Calculated properties

1. ordered InAs₀.₅P₀.₅ (space group P4̄m2, No. 115), (112) facet: r2SCAN meta-GGA surface energy 0.6 J/m2
2. RhRu₃ (space group P6₃/mmc, No. 194): r2SCAN meta-GGA magnetic moment 0.0 μB/atom
3. HgPm₆Se₄ (space group Cmcm, No. 63): r2SCAN, with independent particles film's extinction coefficient k at 365 nm 1.34, film's refractive index n at 365 nm 1.72
4. VHfB₄ (space group P6/mmm, No. 191): derived from Eliashberg theory (on r2SCAN's linear response, with PBEsol's spin-orbit correction) thermodynamic critical field at 0 K 2 mT